Simulation summary

hydroxylated rutile SnO2(110), with 4.7 terminal OH and 4.7 bridging OH per nm², band of the Sn-O stretch of OH bonded to Sn (mixed with the torsion of OH bonded to Sn; 6 modes per cell), 1.3 nm² cell
functional: r2SCAN+rVV10
remark: not checked against measurements
infrared band strength per cell for out-of-plane polarisation: 150 km/mol

amorphous SiO2 with a surface OH density of 4.1 nm⁻², band of the symmetric C-H stretch of CH3 bonded to O (2 modes per cell) at the reacting site after the step O-H* + SiPh(OMe)3 → O-SiPh(OMe)2* + MeOH, cell covering 1.5 square nanometres
functional: r2SCAN+rVV10
remark: not checked against measurements; one small patch, and a learned potential made the glass; the product may have lower forms
infrared band strength per cell for out-of-plane polarisation: 25 km/mol

clean (2 × 1) Si(001) surface, band of the Si-Si stretch of SiH2 bonded to C and Si (mixed with the motion of the slab's own bonds; one mode per cell) at the reacting site after the step SiH3CH3(g) → SiH2CH3* + H* (at the two atoms of one dimer (bare Si and bare Si)), cell covering 2.4 square nanometres
functional: DFT-PBEsol
remark: not checked against measurements; the product may have lower forms
infrared band strength per cell for out-of-plane polarisation: 0.5 km/mol

β-Si3N4(0001) with 6.0 NH2 and 6.0 NH per nm², band of the antisymmetric N-H stretch of weakly hydrogen-bonded NH2 bonded to Si (one mode per cell) at the reacting site after the step N-H* + SiMe3Cl → N-SiMe3* + HCl, 1.5 nm² cell
functional: rev-vdW-DF2
remark: not checked against measurements; the product may have lower forms
infrared band strength per cell for out-of-plane polarisation: 13 km/mol